First-principles data

TiSi3O8 in C2, constrained to the GeSi3O8 lattice by PBE → computed energy band gap 4.42 eV